Calculations on TaNbAsP (space group Imm2, No. 44) (pressure: 10 GPa) with DFT (LDA) yield a V/N of 15.5 Å3/atom. Calculations on Ba2MnHgS4 (space group P4/mmm, No. 123) (ferromagnetic (100) sheets with alternating magnetization) with DFT-PBE (remark: doubtful) yield an energy difference ΔE with respect to the ferromagnetically initialised state of 14.44 meV per Mn atom. With DFT-PBEsol, we obtain for Sc2InN3 (space group P4/mmm, No. 123) (+1.5% uniaxial strain parallel to [001]) a V/N of 11.7 Å3/atom. Calculations on Cd3Zn2S3Se2 (space group R3m, No. 160) with DFT (LDA) yield an effective mass of electrons of 0.10 m_e.